DFT results

Pt2AgZn2 [P4/mbm], (100) surface, 7.3 Å film by HSE06 (remark: doubtful: the k-mesh, or the interpolation on it, may be too coarse) → WF 4.7 eV